{"formula": "a-SiO2 (4.1 OH/nm²)", "case": "etch step (*O)3SiCl + HCl(g) + H2O(g) → (*O)2SiCl2 + *OH + H2O(g) (HCl breaking the Si-O back bond, with H2O as the proton's relay), at the Si that starts bonded to O at 1.60, O at 1.62, O at 1.64 and Cl at 2.04 Å, whose 1.64 Å bond breaks, 1.45 nm² cell", "xc": "RPBE//r2SCAN+rVV10", "remark": "r2SCAN+rVV10 missed its lab check on barriers; one patch of a glass that a learned potential made; one site of one small amorphous model; the reference surface relaxed to a lower form; the surface is metastable, as it has a lower form", "activation barrier relative to the adsorbed reactants [eV]": 1.35, "ΔE‡ measured from the separated reactants [eV]": 1.07, "transition-state energy relative to the adsorbed products [eV]": 2.24}
{"formula": "otherwise H-saturated Si(001)(2×1)", "case": "reaction Cl* + H* → HCl(g) (recombinative desorption) with one atom from each of two neighbouring top atoms that aren't dimerised (SiH-Cl and GeH-H), 2.36 nm² cell", "xc": "r2SCAN+rVV10", "remark": "this method missed its lab check on barriers; a lower path may exist", "activation energy [eV]": 1.99, "barrier for the back reaction of the adsorbed products [eV]": 1.34}